Simulation summary

Calculations on the O(i)–Si(Al) complex in α-aluminum(III) oxide (charge 0, spin 1/2, about C1 symmetry, nucleus: Al with 6 O at 1.83 to 2.03 Å, 1.85 Å from the atom with the most spin) with DD-PBE0 on HSE06 geometries (remark: this charge is never the stable one) yield a quadrupole coupling constant CQ(²⁷Al) of 9.63 MHz and a spin density integrated over the atom's Voronoi cell of -0.007 electrons.